Formula	Space group	Case	Theory	Remark	Result
shorted FeCAP made of (111)-oriented Pca21 HfO2 and Ru(0001) electrodes	-	6 cation planes thick, hcp Ru strained to fit the film, abrupt single-domain model, polarization counted from cubic fluorite, with 1/2 O removed and 1/2 N added for each outermost cation at its top interface, polarized away from the top interface	PBEsol on r2SCAN+rVV10 geometries	the same calculation in HSE06 missed its lab check	conduction-band offset from the electrode Fermi level (P away from the interface) 1.77 eV; electron injection barrier at the electrode to which the polarization points 2.04 eV; φBp at the interface where P points from the electrode into the film 2.61 eV; p-type SBH (polarization into the interface) 2.34 eV
amorphous Ga2O3	-	reaction Ga-O + NH3 → Ga-NH2 + H-O of one molecule with one Ga-O bond, at one 1.78 Å bond picked for a low transition state, with the attacked Ga bonded to 4 O, and the leaving O to 2 Ga at an angle of 140° to the bond, before the molecule comes	r2SCAN+rVV10	a learned potential made the glass	net Bader charge of the gallium atom under attack 1.94 e; atoms-in-molecules (AIM) net charge of the leaving oxygen -1.29 e
a single Co adatom on Cu(100) with a quarter monolayer of Cl	-	-	transition-state theory on PBEsol	not checked against measurements; the added element's arrangement is assumed; the prefactor is assumed, and may be tenfold off	site-to-site jump frequency per path along the easiest direction at 25 °C 4.9e+06 s⁻¹; site-to-site jump frequency per path along the easiest direction at 100 °C 1e+08 s⁻¹; site-to-site jump frequency per path along the easiest direction at 250 °C 3.6e+09 s⁻¹; site-to-site jump frequency per path along the easiest direction at 400 °C 2.8e+10 s⁻¹
low-cristobalite SiO2(101) (single-silanol coverage: 4.9 nm⁻²)	-	band of the symmetric N-C stretch of CH3 bonded to N (2 modes per cell) at the reacting site after the step O-Mo(NMe2)3* → O-MoH(NMe2)2* + MeN=CH2 (earlier: Mo(NMe2)4 binds at O-H and loses NMe2 as HNMe2), lateral cell size 1.6 nm²	r2SCAN+rVV10	not checked against measurements; the product may have lower forms	IR intensity per cell with the field normal to the surface 85 km/mol
one additional O atom incorporated in an amorphous ZrB2 matrix	-	mean of the per-cell values	r2SCAN on a learned potential's geometries	a learned potential made the glass	average hop length on the easiest percolating route 1.3 angstrom
O2 adsorbed on Ir(111) precovered with 1.9 (Cp) per nm²	-	1.61 nm² cell	RPBE//rev-vdW-DF2	the same calculation in rev-vdW-DF2 missed its lab check on clean surfaces; an adsorbed state may be short-lived; the layer has a lower arrangement that the search missed; the clean surface's cell may differ in width	ΔE_ads relative to the clean surface (positive = weaker adsorption) -0.05 eV
Hf(MeCp)N adsorbed on Hf/N-terminated HfN(100)	-	-	r2SCAN+rVV10//rev-vdW-DF2	the same calculation in rev-vdW-DF2 missed its lab check	E_f (vs. Hf(s), CH4(g), NH3(g), H2(g)) 4.77 eV
HfZrO4	Pc	vacancy–silicon complex (V_O–Si_Hf), polar orthorhombic phase, Hf and Zr in alternate (001) planes, charge +1, spin 1/2, on the O site with 2 Hf and 2 Zr at a mean 2.19 Å, about C1 symmetry, nucleus: Hf with 6 O at 2.02 to 2.28 Å, with the most spin	DD-PBE0 on HSE06 geometries	hardly checked against measurements for such a metal; this charge is never the stable one; the isotropic part lacks core polarization	Hf-177 isotropic HFCC 130 MHz; dipolar ¹⁷⁷Hf hyperfine coupling constant T (A∥ = a_iso + 2T) 10.9 MHz